DFT results

HSE06 on r²SCAN geometries run on amorphous mixed oxide of indium, gallium and zinc in the atomic proportions 4:2:3, O atom (bonded to 2 In and 1 Ga; 3.53 Å from the defect) at an O vacancy holding two H (charge 0; as two H on metals; the missing O was bonded to 3 In and 1 Zn; nearest metals Zn at 2.1 Å, In at 2.2 Å, In at 2.3 Å, In at 2.5 Å and Zn at 3.1 Å) (remark: such values missed their lab check; a learned potential made the glass) finished: ¹⁷O quadrupole coupling constant (C_Q) = 5.40 MHz
r²SCAN run on WC (P-6m2), free-standing 0.73 nm thick (11-20) film, 5 atomic layers, 300 K, current along [1-100] (remark: not checked against measurements; magnetic here, unlike the bulk, perhaps spuriously; functionals differ widely on its moments) finished: ballistic conductance per unit width for a Fermi level shift of -0.2 eV = 3.28 G₀/nm, ballistic conductance per unit width for a Fermi level shift of -0.1 eV = 3.05 G₀/nm, ballistic conductance per unit width for a Fermi level shift of +0.1 eV = 2.86 G₀/nm, ballistic conductance per unit width for a Fermi level shift of +0.2 eV = 3.48 G₀/nm
HSE06 on r²SCAN geometries run on amorphous In-Ga-Zn oxide (In:Ga:Zn = 1:3:2), Zn atom (bonded to 4 O; 2.44 Å from the defect) at interstitial H (charge -1; as H on metal; nearest metals Zn at 1.7 Å, Zn at 1.7 Å, Zn at 2.4 Å, Zn at 3.1 Å and In at 3.1 Å) (remark: such values missed their lab check; a learned potential made the glass; usually not the lowest form at this charge) finished: nuclear quadrupole coupling constant C_Q of ⁶⁷Zn = 16.4 MHz
r²SCAN+rVV10 run on fluorinated anatase TiO₂(101), with 10.3 F per nm², ligand transfer F* + SiCl2(CH3)2 → Cl* + SiFCl(CH3)2, which hands Cl to a top Ti atom (originally bonded to 4 O and 2 F), surface unit cell of 1.16 nm² (remark: this method missed its lab check on barriers; includes a rearrangement after desorption) finished: overall barrier height with desorption, max(E_j − E_i) for state j after state i = 1.27 eV
DD-r²SCAN run on bixbyite indium sesquioxide (No. 206), substitutional S on the O site, spin-polarized, total moment 0 μB at charge state +6 and 1 μB at charge state +5 (remark: it has rearranged away from the named sites; the same atoms are lower as another defect; a lower electronic state was found; one charge is never the lowest (negative U); an unsure charge correction; one vibration describes it poorly; such values missed their lab check) finished: Huang–Rhys factor in charge state +6, starting from the geometry of charge state +5 = 48, energy of the effective phonon mode at charge +6, 1D configuration coordinate for the +6/+5 transition = 72 meV, energy of the effective phonon mode at charge +5, 1D configuration coordinate for the +6/+5 transition = 30 meV
PBE0-D3(BJ)/SMD//B3LYP-D4 with no outer waters run on aqueous conversion of [Zn(C2H3O2)(H2O)5]⁺ (octahedral, singlet, ligand bound by 1 carboxyl O) to [Zn(C2H3O2)(H2O)4]⁺ (octahedral, singlet, ligand bound by 2 carboxyl O), balanced by liquid water; ligand, in any protonation state: acetate (remark: not checked against measurements) finished: standard Gibbs free energy change at 25 °C = 4.3 kJ/mol
CCSD(T)//ωB97X-D3(BJ) run on cleavage of the CF₂–CF bond in gas-phase C₂F₃, parent molecule: trifluorovinyl radical (remark: not checked against measurements) finished: bond dissociation energy D_0 = 2.69 eV
ωB97M-V//ωB97X-D3(BJ) run on gas-phase oxidative addition of H₂O to IrH(CO)₃ to form IrH₂(OH)(CO)₃ finished: Eckart tunneling correction factor for the highest transition state at 100 °C = 4.9, Eckart tunneling correction factor for the highest transition state at 200 °C = 2.4, Eckart tunneling correction factor for the highest transition state at 300 °C = 1.8, Eckart tunneling correction factor for the highest transition state at 400 °C = 1.5
r²SCAN+rVV10 run on amorphous SiO₂ surface with F at an areal density of 4.1 atoms/nm², surface Si atom (bonded to F and 3 O, and to N of the adsorbate; 1.4 Å below the adsorbate-free surface's top heavy atom) beside intact adsorbed pyridine, surface coverage 0.69 nm⁻² (remark: one small patch, and a learned potential made the glass; the surface is metastable, as it has a lower form) finished: d_Si-F = 1.60 Å, shortest Si–O bond length = 1.66 Å, distance from Si to its farthest bonded O neighbor = 1.67 Å, surface–adsorbate Si–N bond length = 2.09 Å
r²SCAN run on platinum (No. 225), mode I cleavage on (100), interlayer spacing 1.97 Å at the cleavage plane (remark: a lower, probably false magnetic state was set aside) finished: unrelaxed separation energy at an opening displacement of 0.15 Å = 0.137 J m-2, unrelaxed separation energy at an opening displacement of 0.3 Å = 0.464 J m-2, unrelaxed separation energy at an opening displacement of 0.45 Å = 0.886 J m-2, unrelaxed separation energy at an opening displacement of 0.54 Å = 1.155 J m-2, unrelaxed separation energy at an opening displacement of 0.6 Å = 1.336 J m-2, unrelaxed separation energy at an opening displacement of 0.8 Å = 1.912 J m-2
PBE0-D3(BJ)//ωB97X-D3(BJ) run on gas-phase reaction MoOCl4 + cyclo[OSiH2OSiH2] → MoO(OSiH2OSiH2Cl)Cl3, second reactant: a molecular model of a siloxane ring of two Si; surface modeled: silica (remark: not checked against measurements; the new group bends back onto the metal, which a surface may not allow) finished: enthalpy change from reactants to products at 298 K = -150.2 kJ/mol
r²SCAN+rVV10 on r²SCAN geometries run on single Ga interstitial in H-free a-SiOC containing 9% C, E_F at midgap (remark: not checked against measurements; the glass is a bond-switching model) finished: most stable charge state = 1 e
r²SCAN+rVV10 run on P21/c Hf₀.₅Zr₀.₅O₂ with 3.12% of the cations replaced by Ba, charge-balanced by O vacancies at 1.56% site concentration, epitaxial constraint: polar phase (001), biaxial strain -3%, orientation of lowest energy for this phase, 1 SQS, Zr₁₆Hf₁₅BaO₆₃ finished: mean net Bader charge of Ba = 1.52 e, mean net Bader charge of Hf = 2.71 e, mean net Bader charge of Zr = 2.67 e, mean net Bader charge of O = -1.35 e
HSE06-D3(BJ)//r²SCAN+rVV10 run on amorphous HfO₂ with 6.7 OH/nm², reaction O-H* + O-Hf(NMe2)3* → (O)2Hf(NMe2)2* + HNMe2 (later ligand exchange; following O-H* + Hf(NMe2)4 → O-Hf(NMe2)3* + HNMe2; the grafted Hf is bonded to one O and one OH of the surface), surface cell area 1.19 nm² (remark: r2SCAN+rVV10 missed its lab check on barriers; one patch of a glass that a learned potential made) finished: activation barrier = 0.01 eV, backward barrier from the adsorbed products = 0.75 eV, overall kinetic barrier for reaction and desorption (largest cumulative climb between any state and a later one) = 0.59 eV
HSE06 run on H on Se's site in free-standing monolayer InSe (remark: such sites, shapes and spins missed their lab check) finished: total spin magnetization for charge state +1 = 0.0 μ_B, distance from H to the nearest In atom, charge state q = +1 = 2.02 Å, net Bader charge of H in the +1 charge state = -0.46 e, total spin magnetization for charge state 0 = 1 μ_B, distance from H to the nearest In atom, charge state q = 0 = 1.88 Å, net Bader charge of H in the 0 charge state = -0.43 e
PBE0-D3(BJ)//ωB97X-D3(BJ) run on gaseous HfCpF3, name: (cyclopentadienyl)trifluorohafnium (remark: not checked against measurements) finished: vertical IE = 9.80 eV, adiabatic ionization energy = 9.27 eV
LAK on r²SCAN geometries run on InGaZnO₄ in the amorphous state, O atom (bonded to 2 In, 1 Ga and 1 Zn; 3.11 Å from the defect) at an O vacancy (charge 0; the missing O was bonded to 2 In and 2 Zn; nearest metals In at 1.7 Å, Zn at 1.8 Å, In at 2.4 Å, Ga at 3.0 Å and Zn at 3.5 Å) (remark: such values missed their lab check; a learned potential made the glass; includes a lasting rearrangement of the glass) finished: ¹⁷O quadrupole coupling constant (C_Q) = 3.05 MHz
r²SCAN-D4//PBE0-D3(BJ) run on the gas-phase reaction La(iPrCp)3 → La(iPrCp)2 + iPrCp (remark: not checked against measurements) finished: bond dissociation energy at 298 K (as an enthalpy) = 397.7 kJ/mol
r²SCAN on HSE06 geometries run on β-Ga2O3 (C2/m), Ni on Ga's site, charge 0, spin 1/2, on the Ga site with 6 O at a mean 2.00 Å, about C1 symmetry, nucleus: Ni with 6 O at 1.89 to 2.12 Å, part of the defect and with the most spin (remark: transition-metal guests' couplings missed their lab check; much of the isotropic part may be the PAW potential's error; the orbital term is left out, and may be large) finished: ⁶¹Ni isotropic hyperfine coupling constant a_iso = 50.8 MHz
PBEsol ΔSCF on r²SCAN+rVV10 geometries run on bare Ru(0001), surface Ru atom (bonded to 9 Ru, and to C and Ru of the adsorbate; level with the adsorbate-free surface's top heavy atom) beside intact adsorbed (benzene)(1,3-cyclohexadiene)ruthenium, coverage 0.99 per nm² (remark: its lab check passed, but had no case like this; partly dissociated, with a bond stretched by over 18%; at best metastable, as a reacted form is lower) finished: E_B(Ru 3d5/2) (E_F = 0, calibrated to one experimental line) = 279.76 eV, Ru 3d5/2 core-level shift with respect to the substrate line = -0.24 eV
r²SCAN run on amorphous oxide of In and Zn in the atomic ratio 1:3, O atom (bonded to 1 In and 2 Zn; to 2 In and 2 Zn without the defect; 2.72 Å from the defect) at interstitial H (charge -1; as a hydroxyl; nearest metals Zn at 2.4 Å, Zn at 2.4 Å, In at 2.5 Å, In at 2.6 Å and Zn at 3.4 Å) (remark: such values missed their lab check; a learned potential made the glass; it may ionize in a larger cell; metals trap two of the electrons, and in HSE06 such forms are almost never as stable as charge +1) finished: ¹⁷O quadrupole coupling constant (C_Q) = -2.35 MHz, electric field gradient asymmetry parameter = 0.49
r²SCAN+rVV10 run on titanium-doped Hf₀.₅Zr₀.₅O₂ in the polar Pca2_1 phase, Ti on 18.8% of cation sites, stress-free, one SQS (Hf₁₃Zr₁₃Ti₆O₆₄), homogeneous switching, polar layers become spacers and spacers become polar (remark: not checked against measurements) finished: polarisation switching barrier = 37.3 meV per formula unit, reaction energy of polarization switching, E_final − E_initial, without dopant rearrangement = -7.5 meV per formula unit, ferroelectric polarization P_s along c, half of the total reversal 2P_s = 47.1 μC/cm2
PBE0-D3(BJ)//ωB97X-D3(BJ) run on the gas-phase dissociative electron attachment e⁻ + Nb(NtBu)(NEt2)2 → Nb(NtBu)(NEt2)⁻ + NEt2 (remark: not checked against measurements; a ground state's spin is unsure) finished: 0 K thermochemical limit for the reaction = 3.18 eV
CCSD(T)//ωB97X-D3(BJ) run on the gas-phase oxidative addition CoCp(CO) + NH3 → CoH(NH2)Cp(CO) (remark: the same calculation in ωB97M-V missed its lab check on activation energies; its basis overbinds saddles with such heavy atoms, so the barrier is probably too low) finished: H(TS) − H(separated reactants) at 298 K on the singlet (S = 0) surface = 37.5 kJ/mol